With r²SCAN+D3(BJ)-ATM, we obtain for the (11-20) facet of strontium metatantalate (SrTa2O6) (P-31m) (7.9 Å thick film) a valence band maximum below the vacuum level of 7.8 eV.

With DFT-PBEsol, we obtain for the point defect Li(Pd) in Pd2AuAl (P4/mmm) (1 out of 16) a ΔE_sub of 0.3 eV.

With vdW-DF3-opt2, we obtain for AgAlO2 (P63/mmc) a calculated width of the largest electronic gap close to E_F of 1.501 eV and a calculated energy separation between the highest filled and lowest empty states of 1.501 eV. Experiment gives AgAlO2 (β, cristobalite type) a band gap of 2.83 eV.

Calculations on the neutral point defect Vac(V) in TiV2MoO10 (P4) (supercell of 28 atoms) with DFT (r2SCAN) yield a displacement d_max of the most displaced host atom of 1.788 Å.

With r²SCAN+SOC, we obtain for a TaRhAl2(110) slab (P4/mmm) (16.5 Å thick film) a surface formation energy of 2.2 J/m2.

With DFT-PBEsol, we obtain for the neutral point defect V(Ca) in a sheet of Sr2CaI6 (supercell of 45 atoms) a total magnetization of the cell of 2 μB and a highest spin moment of any atom of 0.396 μB.

Calculations on a slab cut parallel to the (100) plane of CeCu2Si2 (thickness ≈ 8 Å, La substituted for the outermost Ce) with hybrid DFT (HSE06) yield a calculated band gap of 0.0 eV.

With DFT-PBEsol, we obtain for the point defect Ru(Sn) in strontium stannate (SrSnO3) (Imma) (1 out of 6) a calculated width of the largest electronic gap close to E_F of 0.952 eV and a calculated energy separation between the highest filled and lowest empty states of 0.000 eV. Measurements on undoped SrSnO3 (Pnma) find a band gap of 4.16 eV.